Calculated properties

Compound, Symmetry, Functional, Remark, net spin moment [μB/atom]
CaTi2O5, Pbam, r2SCAN meta-GGA, -, 0.00
Fe4Ge8HoO28Y3, #1, r2SCAN+U, 4f moments left out, 0.00
Al7CrO24Y8, #2, r2SCAN0, the magnetic order is undecided, 0.07
HgO4Zn3, #6, r2SCAN meta-GGA, -, 0.00
Al2CuRh, #225, r2SCAN meta-GGA, -, 0.00
Mg3ZnTe4, P-43m, HSE06 hybrid DFT, -, 0.00
AuNiSb2, #164, r2SCAN meta-GGA, -, 0.00
Ba2Nb15O32, #148, r2SCAN meta-GGA, -, 0.02
CdCsDySe3, #63, HSE06 hybrid DFT, 4f moments left out, 0.00
B2 GaRh, #221, revTPSS, -, 0.00
Ga2NdNi3, #189, r2SCAN meta-GGA, 4f moments left out, 0.00
SnF2, Fm-3m, PBE0, -, 0.00
Ag3SbSe4, #121, HSE06+D3, -, 0.00
AuHf7O16, P1, r2SCAN meta-GGA, the magnetic order is undecided, 0.04
Y4Ga2O, P21/m, r2SCAN meta-GGA, the magnetic order is undecided, 0.05
Am2MnN3, #71, r2SCAN meta-GGA, -, 1.33